{"formula": "amorphous indium gallium oxide with an atomic In:Ga ratio of 3:1", "case": "O atom (neighbours Ga at 1.85 Å (which has 4 O), In at 2.16 Å (5 O), In at 2.24 Å (3 O); 3.08 Å from the defect) at an O vacancy (charge 0; the missing O was bonded to 3 In; nearest metals In at 1.6 Å, In at 2.2 Å, In at 2.6 Å, In at 2.8 Å and Ga at 3.0 Å), broadening width 1 eV, energies corrected to reproduce the experimental peak in ZnO", "xc": "r²SCAN with half a core hole", "remark": "such values missed their lab check; a learned potential made the glass", "E_onset (O K-edge, σ = 0.25 Mb) [eV]": 531.56, "O K-edge XAS intensity-weighted average energy (IWAE, 528–548 eV) [eV]": 538.18, "energy position of peak 1 of 3 in the O K-edge X-ray absorption near-edge structure [eV]": 534.4, "absorption peak position E_peak at the O K edge (peak 2 of 3) [eV]": 537.9, "oxygen K-edge NEXAFS peak position (3rd peak out of 3) [eV]": 541.6}
{"formula": "a-InGaZnO4 (cooling rate 3 K/ps)", "case": "O atom (neighbours Ga at 1.90 Å (which has 4 O), Ga at 1.98 Å (5 O), In at 2.20 Å (5 O), In at 2.23 Å (5 O); 2.24 Å from the defect) at an O vacancy (charge +2; the missing O was bonded to 3 In; nearest metals In at 1.9 Å, In at 2.3 Å, In at 2.3 Å, Ga at 3.0 Å and Ga at 3.5 Å), broadening width 1 eV, energies corrected to reproduce the experimental peak in ZnO", "xc": "r²SCAN with half a core hole", "remark": "such values missed their lab check; a learned potential made the glass", "E_onset (O K-edge, σ = 0.25 Mb) [eV]": 532.47, "O K-edge XAS intensity-weighted average energy (IWAE, 528–548 eV) [eV]": 538.89, "energy position of peak 1 of 2 in the O K-edge X-ray absorption near-edge structure [eV]": 535.2, "absorption peak position E_peak at the O K edge (peak 2 of 2) [eV]": 538.1}
{"formula": "amorphous gallium zinc oxide with an atomic Ga:Zn ratio of 2:1", "case": "O atom (neighbours Ga at 1.87 Å (which has 4 O), Ga at 1.89 Å (4 O), Ga at 1.92 Å (5 O)), no defects, quench #6, broadening = 1 eV, energy calibrated to expt. ZnO peak", "xc": "LAK with a full core hole on r²SCAN geometries", "remark": "such values missed their lab check; a learned potential made the glass", "E_onset (O K-edge, σ = 0.25 Mb) [eV]": 532.86, "O K-edge XAS intensity-weighted average energy (IWAE, 528–548 eV) [eV]": 538.65, "energy position of peak 1 of 2 in the O K-edge X-ray absorption near-edge structure [eV]": 534.7, "absorption peak position E_peak at the O K edge (peak 2 of 2) [eV]": 538.8}
{"formula": "amorphous indium zinc oxide with an atomic In:Zn ratio of 1:2", "case": "O atom (neighbours Zn at 1.94 Å (which has 4 O), Zn at 1.98 Å (4 O), Zn at 2.00 Å (4 O), In at 2.16 Å (6 O)), no defects, quench #3, broadening = 1 eV, energy calibrated to expt. ZnO peak", "xc": "r²SCAN with a full core hole", "remark": "such values missed their lab check; a learned potential made the glass", "E_onset (O K-edge, σ = 0.25 Mb) [eV]": 532.29, "O K-edge XAS intensity-weighted average energy (IWAE, 528–548 eV) [eV]": 538.75, "energy position of peak 1 of 3 in the O K-edge X-ray absorption near-edge structure [eV]": 534.2, "absorption peak position E_peak at the O K edge (peak 2 of 3) [eV]": 537.6, "oxygen K-edge NEXAFS peak position (3rd peak out of 3) [eV]": 545.3}
{"formula": "amorphous Ga-Zn oxide (Ga:Zn = 1:1)", "case": "O atom (of a hydroxyl; neighbours Ga at 1.87 Å (which has 4 O), Ga at 2.06 Å (5 O); H at 0.972 Å; 0.97 Å from the defect) at interstitial H (charge +1; as a hydroxyl; nearest metals Ga at 2.4 Å, Ga at 2.4 Å, Ga at 2.9 Å, Ga at 3.1 Å and Ga at 3.7 Å), 1 eV broadening, energy scale calibrated to ZnO's measured peak", "xc": "LAK with a full core hole on r²SCAN geometries", "remark": "such values missed their lab check; a learned potential made the glass", "E_onset (O K-edge, σ = 0.25 Mb) [eV]": 533.83, "O K-edge XAS intensity-weighted average energy (IWAE, 528–548 eV) [eV]": 539.28, "energy position of peak 1 of 2 in the O K-edge X-ray absorption near-edge structure [eV]": 536.6, "absorption peak position E_peak at the O K edge (peak 2 of 2) [eV]": 542.3}
{"formula": "amorphous indium zinc oxide with an atomic In:Zn ratio of 5:1", "case": "O atom (neighbours Zn at 2.06 Å (which has 5 O), In at 2.15 Å (5 O), In at 2.24 Å (6 O), In at 2.40 Å (5 O); 3.84 Å from the defect) at an O vacancy (charge 0; the missing O was bonded to 4 In; nearest metals In at 1.8 Å, In at 2.0 Å, In at 2.8 Å, In at 2.8 Å and In at 3.7 Å), broadening width 1 eV, energies corrected to reproduce the experimental peak in ZnO", "xc": "r²SCAN with half a core hole", "remark": "such values missed their lab check; a learned potential made the glass; the structure isn't a minimum in HSE06; it may ionize in a larger cell; includes a lasting rearrangement of the glass", "E_onset (O K-edge, σ = 0.25 Mb) [eV]": 531.02, "O K-edge XAS intensity-weighted average energy (IWAE, 528–548 eV) [eV]": 538.28, "energy position of peak 1 of 3 in the O K-edge X-ray absorption near-edge structure [eV]": 532.7, "absorption peak position E_peak at the O K edge (peak 2 of 3) [eV]": 534.3, "oxygen K-edge NEXAFS peak position (3rd peak out of 3) [eV]": 535.7}
{"formula": "amorphous 5:1:6 indium-gallium-zinc oxide", "case": "O atom (neighbours Zn at 2.02 Å (which has 4 O), Ga at 2.07 Å (5 O), Zn at 2.10 Å (4 O), In at 2.21 Å (5 O); 3.83 Å from the defect) at an O vacancy (charge +2; the missing O was bonded to 4 Zn; nearest metals Zn at 2.0 Å, Zn at 2.1 Å, Zn at 2.1 Å, Zn at 2.3 Å and Ga at 3.3 Å), broadening width 1 eV, energies corrected to reproduce the experimental peak in ZnO", "xc": "r²SCAN with a full core hole", "remark": "such values missed their lab check; a learned potential made the glass", "E_onset (O K-edge, σ = 0.25 Mb) [eV]": 531.16, "O K-edge XAS intensity-weighted average energy (IWAE, 528–548 eV) [eV]": 538.42, "energy position of peak 1 of 4 in the O K-edge X-ray absorption near-edge structure [eV]": 532.1, "absorption peak position E_peak at the O K edge (peak 2 of 4) [eV]": 534.3, "oxygen K-edge NEXAFS peak position (3rd peak out of 4) [eV]": 535.9, "E_peak (O K-edge XAS, peak 4 of 4) [eV]": 541.0}
{"formula": "amorphous gallium zinc oxide with an atomic Ga:Zn ratio of 1:2", "case": "O atom (of a hydroxyl; neighbours Ga at 1.91 Å (which has 4 O), Zn at 2.02 Å (4 O); H at 0.984 Å; 0.98 Å from the defect) at interstitial H (charge +1; as a hydroxyl; nearest metals Ga at 2.5 Å, Zn at 2.5 Å, Zn at 2.8 Å, Ga at 3.0 Å and Zn at 3.3 Å), broadening width 1 eV, energies corrected to reproduce the experimental peak in ZnO", "xc": "r²SCAN with a full core hole", "remark": "such values missed their lab check; a learned potential made the glass; includes a lasting rearrangement of the glass", "E_onset (O K-edge, σ = 0.25 Mb) [eV]": 533.79, "O K-edge XAS intensity-weighted average energy (IWAE, 528–548 eV) [eV]": 539.38, "energy position of peak 1 of 3 in the O K-edge X-ray absorption near-edge structure [eV]": 536.0, "absorption peak position E_peak at the O K edge (peak 2 of 3) [eV]": 538.6, "oxygen K-edge NEXAFS peak position (3rd peak out of 3) [eV]": 546.2}
{"formula": "amorphous Ga-Zn oxide (Ga:Zn = 5:1)", "case": "O atom (neighbours Ga at 1.85 Å (which has 5 O), Ga at 1.90 Å (3 O), Zn at 1.97 Å (5 O); 3.24 Å from the defect) at an O vacancy (charge 0; the missing O was bonded to 3 Ga; nearest metals Ga at 1.5 Å, Ga at 1.7 Å, Ga at 2.9 Å, Ga at 3.0 Å and Zn at 3.5 Å), 1 eV broadening, energy scale calibrated to ZnO's measured peak", "xc": "r²SCAN with a full core hole", "remark": "such values missed their lab check; a learned potential made the glass", "E_onset (O K-edge, σ = 0.25 Mb) [eV]": 532.31, "O K-edge XAS intensity-weighted average energy (IWAE, 528–548 eV) [eV]": 538.84, "energy position of peak 1 of 3 in the O K-edge X-ray absorption near-edge structure [eV]": 534.7, "absorption peak position E_peak at the O K edge (peak 2 of 3) [eV]": 538.8, "oxygen K-edge NEXAFS peak position (3rd peak out of 3) [eV]": 546.8}
{"formula": "amorphous 1:1:4 indium-gallium-zinc oxide", "case": "O atom (of a hydroxyl; neighbours Zn at 1.99 Å (which has 4 O), Ga at 2.01 Å (4 O), Zn at 2.25 Å (4 O); H at 0.992 Å; 0.99 Å from the defect) at interstitial H (charge +1; as a hydroxyl; nearest metals Zn at 2.4 Å, Ga at 2.4 Å, Zn at 2.6 Å, In at 2.7 Å and Ga at 3.3 Å), broadening width 1 eV, energies corrected to reproduce the experimental peak in ZnO", "xc": "r²SCAN with a full core hole", "remark": "such values missed their lab check; a learned potential made the glass; includes a lasting rearrangement of the glass", "E_onset (O K-edge, σ = 0.25 Mb) [eV]": 533.91, "O K-edge XAS intensity-weighted average energy (IWAE, 528–548 eV) [eV]": 539.42, "position of the only O K-edge absorption peak [eV]": 538.3}
{"formula": "amorphous 3:2:1 indium-gallium-zinc oxide", "case": "mean spectrum of 8 random O atoms, no defects, quench #7, broadening = 1 eV, energy calibrated to expt. ZnO peak", "xc": "r²SCAN with half a core hole", "remark": "such values missed their lab check; a learned potential made the glass", "E_onset (O K-edge, σ = 0.25 Mb) [eV]": 531.70, "O K-edge XAS intensity-weighted average energy (IWAE, 528–548 eV) [eV]": 538.80, "energy position of peak 1 of 2 in the O K-edge X-ray absorption near-edge structure [eV]": 534.2, "absorption peak position E_peak at the O K edge (peak 2 of 2) [eV]": 538.2}
{"formula": "amorphous 4:1:1 indium-gallium-zinc oxide", "case": "O atom (neighbours Ga at 1.79 Å (which has 4 O), In at 2.05 Å (5 O), In at 2.22 Å (6 O)), no defects, quench #5, broadening = 1 eV, energy calibrated to expt. ZnO peak", "xc": "r²SCAN with a full core hole", "remark": "such values missed their lab check; a learned potential made the glass", "E_onset (O K-edge, σ = 0.25 Mb) [eV]": 531.96, "O K-edge XAS intensity-weighted average energy (IWAE, 528–548 eV) [eV]": 538.73, "energy position of peak 1 of 2 in the O K-edge X-ray absorption near-edge structure [eV]": 533.8, "absorption peak position E_peak at the O K edge (peak 2 of 2) [eV]": 545.3}
{"formula": "non-crystalline In2O3", "case": "O atom (neighbours In at 2.04 Å (which has 4 O), In at 2.07 Å (5 O), In at 2.13 Å (5 O); 2.83 Å from the defect) at an O vacancy (charge +2; the missing O was bonded to 3 In; nearest metals In at 2.3 Å, In at 2.4 Å, In at 3.3 Å, In at 3.4 Å and In at 4.0 Å), broadening width 1 eV, energies corrected to reproduce the experimental peak in ZnO", "xc": "LAK with a full core hole on r²SCAN geometries", "remark": "such values missed their lab check; a learned potential made the glass; includes a lasting rearrangement of the glass", "E_onset (O K-edge, σ = 0.25 Mb) [eV]": 531.45, "O K-edge XAS intensity-weighted average energy (IWAE, 528–548 eV) [eV]": 538.30, "energy position of peak 1 of 3 in the O K-edge X-ray absorption near-edge structure [eV]": 533.1, "absorption peak position E_peak at the O K edge (peak 2 of 3) [eV]": 537.2, "oxygen K-edge NEXAFS peak position (3rd peak out of 3) [eV]": 542.3}
{"formula": "amorphous In-Ga-Zn oxide (In:Ga:Zn = 1:1:2)", "case": "O atom (neighbours Ga at 1.95 Å (which has 4 O), Zn at 2.05 Å (4 O), Ga at 2.14 Å (3 O), Ga at 2.19 Å (5 O); 2.92 Å from the defect) at an O vacancy (charge 0; the missing O was bonded to 2 Ga and 1 Zn; nearest metals Ga at 1.5 Å, Ga at 1.8 Å, Ga at 3.2 Å, Zn at 3.3 Å and Zn at 3.4 Å), 1 eV broadening, energy scale calibrated to ZnO's measured peak", "xc": "LAK with a full core hole on r²SCAN geometries", "remark": "such values missed their lab check; a learned potential made the glass; includes a lasting rearrangement of the glass", "E_onset (O K-edge, σ = 0.25 Mb) [eV]": 532.26, "O K-edge XAS intensity-weighted average energy (IWAE, 528–548 eV) [eV]": 538.14, "energy position of peak 1 of 3 in the O K-edge X-ray absorption near-edge structure [eV]": 534.1, "absorption peak position E_peak at the O K edge (peak 2 of 3) [eV]": 542.3, "oxygen K-edge NEXAFS peak position (3rd peak out of 3) [eV]": 544.6}
{"formula": "amorphous Ga-Zn oxide (Ga:Zn = 1:5)", "case": "O atom (neighbours Zn at 2.01 Å (which has 4 O), Zn at 2.01 Å (4 O), Zn at 2.02 Å (4 O), Zn at 2.06 Å (4 O)), defect-free, quenched sample 4, 1 eV broadening, energy scale calibrated to ZnO's measured peak", "xc": "r²SCAN with a full core hole", "remark": "such values missed their lab check; a learned potential made the glass", "E_onset (O K-edge, σ = 0.25 Mb) [eV]": 532.13, "O K-edge XAS intensity-weighted average energy (IWAE, 528–548 eV) [eV]": 538.27, "energy position of peak 1 of 2 in the O K-edge X-ray absorption near-edge structure [eV]": 534.4, "absorption peak position E_peak at the O K edge (peak 2 of 2) [eV]": 544.2}
{"formula": "amorphous In-Ga oxide (In:Ga = 1:2)", "case": "mean spectrum of 8 random O atoms, defect-free, quenched sample 4, 1 eV broadening, energy scale calibrated to ZnO's measured peak", "xc": "r²SCAN with half a core hole", "remark": "such values missed their lab check; a learned potential made the glass", "E_onset (O K-edge, σ = 0.25 Mb) [eV]": 532.22, "O K-edge XAS intensity-weighted average energy (IWAE, 528–548 eV) [eV]": 538.95, "energy position of peak 1 of 2 in the O K-edge X-ray absorption near-edge structure [eV]": 534.9, "absorption peak position E_peak at the O K edge (peak 2 of 2) [eV]": 540.0}